{"compound": "Cu2HgGeS3Se", "space_group": "#8", "system": "In at the Hg position, sublattice concentration 1/4", "method": "PBEsol", "computed gap between the highest occupied and lowest unoccupied levels [eV]": 0.000}
{"compound": "MgHg3ZnTe5", "space_group": "#8", "system": "neutral Te monovacancy (site 4 of 5), supercell size: 30 atoms", "method": "PBEsol", "computed gap between the highest occupied and lowest unoccupied levels [eV]": 0.120}
{"compound": "Ga4AlAsSb4", "space_group": "#44", "system": "neutral antisite As on the Ga sublattice (site 2 of 4), supercell size: 50 atoms", "method": "PBEsol", "computed gap between the highest occupied and lowest unoccupied levels [eV]": 0.080}
{"compound": "Ag8SeTe3", "space_group": "#1", "system": "neutral Ag monovacancy (next to 3 Ag, 1 Se and 3 Te), supercell size: 24 atoms", "method": "PBEsol", "computed gap between the highest occupied and lowest unoccupied levels [eV]": 0.000}
{"compound": "antifluorite magnesium silicide", "system": "Pt at the Mg position, sublattice concentration 1/16", "method": "AM05", "computed gap between the highest occupied and lowest unoccupied levels [eV]": 0.000}
{"compound": "Sb4Te3", "space_group": "#12", "method": "HSE06+D3(BJ)", "computed gap between the highest occupied and lowest unoccupied levels [eV]": 0.039}
{"compound": "Ga6PSb5", "space_group": "#156", "system": "Si at the Sb position (site 4 of 5), sublattice concentration 1/15", "method": "PBEsol", "computed gap between the highest occupied and lowest unoccupied levels [eV]": 0.000}
{"compound": "In3Ga4AlN8", "space_group": "#160", "system": "Ge at the In position (site 2 of 3), sublattice concentration 1/9", "method": "PBEsol", "computed gap between the highest occupied and lowest unoccupied levels [eV]": 0.000}
{"compound": "Nb4AsP3", "space_group": "#25", "system": "neutral As monovacancy (site 1 of 2), supercell size: 32 atoms", "method": "HSE06", "computed gap between the highest occupied and lowest unoccupied levels [eV]": 0.000}
{"compound": "RbKSn2Bi2", "space_group": "#156", "system": "neutral Bi interstitial, supercell size: 24 atoms", "method": "HSE06", "computed gap between the highest occupied and lowest unoccupied levels [eV]": 0.000}
{"compound": "HgZnSe2", "space_group": "#115", "system": "Ag at the Zn position, sublattice concentration 1/8", "method": "PBEsol", "computed gap between the highest occupied and lowest unoccupied levels [eV]": 0.000}
{"compound": "CsMnO6At", "space_group": "#149", "system": "neutral Cs interstitial, supercell size: 27 atoms", "method": "HSE06", "computed gap between the highest occupied and lowest unoccupied levels [eV]": 0.000, "total spin moment ms of the cell [Bohr magnetons]": 8, "largest atomic spin magnetic moment [Bohr magnetons]": 2.853}
{"compound": "BiSbTe", "space_group": "#62", "system": "Sn at the Sb position, sublattice concentration 1/8", "method": "PBEsol", "computed gap between the highest occupied and lowest unoccupied levels [eV]": 0.000}
{"compound": "stannite CZTSe", "system": "Cl at the Se position, sublattice concentration 1/16", "method": "HSE06", "computed gap between the highest occupied and lowest unoccupied levels [eV]": 0.000}
{"compound": "Sb2Se2Te", "space_group": "#166", "system": "Pt at the Sb position, sublattice concentration 1/26", "method": "rVV10", "computed gap between the highest occupied and lowest unoccupied levels [eV]": 0.000}
{"compound": "titanium(IV) sulfide (TiS2)", "space_group": "#141", "system": "Fe at the Ti position, sublattice concentration 1/8", "method": "HSE12s", "computed gap between the highest occupied and lowest unoccupied levels [eV]": 0.000, "total spin moment ms of the cell [Bohr magnetons]": 2.018, "largest atomic spin magnetic moment [Bohr magnetons]": 2.899}
{"compound": "Ga3AlNAs3", "space_group": "Pm", "system": "neutral Ga vacancy (site 2 of 3), 32-atom cell", "method": "LDA", "computed gap between the highest occupied and lowest unoccupied levels [eV]": 0.000}
{"compound": "SnGe7Si4", "space_group": "Pm", "system": "neutral Sn interstitial, 24-atom cell", "method": "PBEsol", "computed gap between the highest occupied and lowest unoccupied levels [eV]": 0.000}
{"compound": "InGa5As3Sb3", "space_group": "#6", "system": "Pb at the Ga position (site 5 of 5), sublattice concentration 1/10", "method": "HSE06", "computed gap between the highest occupied and lowest unoccupied levels [eV]": 0.000}
{"compound": "Hg2GeSiP4", "space_group": "#82", "system": "Te at the P position, sublattice concentration 1/20", "method": "HSE06", "computed gap between the highest occupied and lowest unoccupied levels [eV]": 0.000}
{"compound": "N2H3I3", "space_group": "#11", "system": "neutral I monovacancy (site 2 of 3), supercell size: 32 atoms", "method": "EV93", "computed gap between the highest occupied and lowest unoccupied levels [eV]": 0.467}
{"compound": "W3Se2Te4", "space_group": "#156", "system": "Ta at the W position (site 2 of 3), sublattice concentration 1/12", "method": "PBEsol", "computed gap between the highest occupied and lowest unoccupied levels [eV]": 0.000}
{"compound": "chalcopyrite-type zinc silicon phosphide", "system": "Ru at the Zn position, Ru doping level: 25%", "method": "WC", "computed gap between the highest occupied and lowest unoccupied levels [eV]": 0.000}
{"compound": "In8P5Sb3", "space_group": "Cm", "system": "neutral In vacancy (site 2 of 8), 32-atom cell", "method": "HSE06", "computed gap between the highest occupied and lowest unoccupied levels [eV]": 0.000}